r2SCAN run on MgSc₂SiSe₆ [R3̄, no. 148] (remark: doubtful) finished: electron effective mass = 1.35 m_e